MgMnPt<sub>2</sub>N (P4/mmm, no. 123) / LAK (remark: not the ground state; doubtful) / ΔH<sub>f</sub>: -0.24 eV/atom
CuAlOTe (P4/nmm) / r2SCAN / ΔH<sub>f</sub>: -1.10 eV/atom
V2WFe2 (R-3m) / MACE-MPA-0 (machine-learned potential) / ΔH<sub>f</sub>: 0.00 eV/atom
Mo<sub>2</sub>S<sub>2</sub>SeTe (P2<sub>1</sub>/m, no. 11) / PBEsol / ΔH<sub>f</sub>: -0.66 eV/atom
Ba3Mg2Cu2Bi4 (P-3m1) / SCAN (remark: doubtful: it includes the strain energy of another functional's geometry) / ΔH<sub>f</sub>: -0.69 eV/atom
BaRhWO<sub>6</sub> (P312, no. 149) / r2SCAN / ΔH<sub>f</sub>: -2.11 eV/atom
KLiCrO<sub>4</sub> (I-4, no. 82) / HSE06 / ΔH<sub>f</sub>: -1.86 eV/atom
CdMgSe<sub>2</sub> (P3m1, no. 156) / PBEsol / ΔH<sub>f</sub>: -0.88 eV/atom
Ce<sub>2</sub>Cu<sub>2</sub>AlGa<sub>5</sub> (Amm2, no. 38) / PET-OMat-S (machine-learned potential) / ΔH<sub>f</sub>: -0.46 eV/atom
TaNb<sub>3</sub>Pt<sub>2</sub>Si<sub>4</sub> (Cm, no. 8) / PET-OMat-S (machine-learned potential) / ΔH<sub>f</sub>: -0.69 eV/atom
CaSnTi2O6 (P4mm) / r2SCAN / ΔH<sub>f</sub>: -2.91 eV/atom
TiTa3C4 (C2/m) / r2SCAN / ΔH<sub>f</sub>: -0.85 eV/atom
RhAl<sub>2</sub> (I4/mmm, no. 139) / PBEsol / ΔH<sub>f</sub>: -0.78 eV/atom
HfCo8 (I4/mmm), spins ferromagnetic / PBEsol / ΔH<sub>f</sub>: -0.06 eV/atom
ZrV<sub>3</sub>S<sub>5</sub>Te<sub>3</sub> (P3m1, no. 156) / MACE-MPA-0 (machine-learned potential) (remark: doubtful: it includes the strain energy of another functional's geometry) / ΔH<sub>f</sub>: -0.72 eV/atom
PdSe<sub>2</sub>Br<sub>6</sub> (P-1, no. 2) / LDA (remark: doubtful: it includes the strain energy of another functional's geometry) / ΔH<sub>f</sub>: -0.46 eV/atom
Al<sub>4</sub>NP<sub>2</sub>As (P3m1, no. 156) / PET-MAD-S 1.6 (machine-learned potential) / ΔH<sub>f</sub>: -0.64 eV/atom
WPt<sub>5</sub> (P-62m, no. 189) / r²SCAN-L / ΔH<sub>f</sub>: -0.15 eV/atom
Hg<sub>7</sub>S<sub>2</sub>Te<sub>5</sub> (R3m, no. 160) / HSE06 (remark: doubtful: it includes the strain energy of another functional's geometry) / ΔH<sub>f</sub>: -0.22 eV/atom
LaFeIrGa<sub>2</sub> (I-4m2, no. 119) / MS-PBEl (remark: doubtful: it includes the strain energy of another functional's geometry) / ΔH<sub>f</sub>: -0.51 eV/atom
YLu<sub>5</sub>Ru<sub>4</sub>Ni<sub>2</sub> (I4/mmm, no. 139) / PBEsol / ΔH<sub>f</sub>: -0.41 eV/atom
Y<sub>4</sub>PdCu<sub>2</sub>Zn (R-3m, no. 166) / r2SCAN / ΔH<sub>f</sub>: -0.45 eV/atom
AgZrP<sub>2</sub> (P4/nmm, no. 129) / HSE06 (remark: doubtful: it includes the strain energy of another functional's geometry) / ΔH<sub>f</sub>: -0.68 eV/atom
Pd2CuGa (P4/mmm) / PET-OMat-S (machine-learned potential) / ΔH<sub>f</sub>: -0.47 eV/atom